Cu₂Be (I4/mmm) | r2SCAN | formation enthalpy: -0.1 eV per atom
LaAl₂Ge₂ (P3̄m1) | r2SCAN | formation enthalpy: -0.6 eV per atom
Ba₃AgCuO₅ (C2/c) | r2SCAN | formation enthalpy: -2.0 eV per atom
CsSbO₂ (C2/c) | r2SCAN | formation enthalpy: -1.6 eV per atom
YBe₂Al₂ (P4/nmm) | r2SCAN | formation enthalpy: -0.2 eV per atom
Rb₄(N₃)₃I (Im3̄) | r2SCAN+rVV10 | formation enthalpy: -0.4 eV per atom
BaPb₂S₃ (Cmcm) | r2SCAN+rVV10 | formation enthalpy: -1.2 eV per atom
NaGa(SeO₃)₂ (Pnma) | r2SCAN | formation enthalpy: -1.4 eV per atom
Ag₅Te₂Br (Pnma) | r2SCAN | formation enthalpy: -0.2 eV per atom
K2Li3Bi4 (I4/mmm) | r2SCAN | formation enthalpy: -0.4 eV per atom
NaCa₂AgSb₂ (Pmn2₁) | HSE06 | formation enthalpy: -0.8 eV per atom
MgGaSi (P4/nmm) | r2SCAN | formation enthalpy: 0.1 eV per atom
KAsSe₂ (C2/c) | r2SCAN+rVV10 | formation enthalpy: -0.7 eV per atom
Ni11P5 (R3) | r2SCAN | formation enthalpy: -0.4 eV per atom
Ni3Be2Si4 (I4/mmm) | r2SCAN | formation enthalpy: -0.2 eV per atom
Hg5O (R-3m) | r2SCAN+rVV10 | formation enthalpy: -0.1 eV per atom
tetragonal TlInTe₂ (I4/mcm) | r2SCAN+rVV10 | formation enthalpy: -0.5 eV per atom
Ni2MnSi (Fm-3m) | r2SCAN | formation enthalpy: -0.4 eV per atom
ZnSnF₆ (R3̄) | r2SCAN | formation enthalpy: -2.7 eV per atom
Zr₇N (R3̄) | PBEsol | formation enthalpy: -0.5 eV per atom
CsKSn₂P₂ (P6₃/mmc) | rev-vdW-DF2 | formation enthalpy: -0.4 eV per atom
L12 La₃In | r2SCAN+rVV10 | formation enthalpy: -0.4 eV per atom
YBiTe₃ (R3m) | r2SCAN | formation enthalpy: -1.0 eV per atom
BaHf(BO3)2 (R-3) | r2SCAN | formation enthalpy: -3.2 eV per atom